First-principles data

With DFT-r2SCAN, we obtain for the ZrLa2O5 (310) surface (space group C2/c) an ionisation energy of 5.7 eV.
With DFT-PBEsol, we obtain for the alpha-PbO2-type GeO2 (021) surface an ionisation energy of 8.1 eV.
Calculations on the Zn4CdTeSe4 (100) surface (space group Imm2) with DFT-r2SCAN yield an ionisation energy of 5.8 eV.
With DFT-r2SCAN, we obtain for the MgB2O4 (101) surface (space group Pbcn) an ionisation energy of 7.2 eV.
With DFT-r2SCAN, we obtain for the (010) surface of Ca2(Se2O5)(SeO3) (space group P-1) an ionisation energy of 6.7 eV.
With r2SCAN+rVV10, we obtain for the InCdPSe (11-20) surface (space group R3m) an ionisation energy of 5.7 eV.
With DFT-r2SCAN, we obtain for the In4Sc2O9 (01-12) surface (space group P-3c1) an ionisation energy of 6.0 eV.
Calculations on the MgCu2GeTe4 (001) surface (space group I-42m) with r2SCAN+rVV10 yield an ionisation energy of 4.9 eV.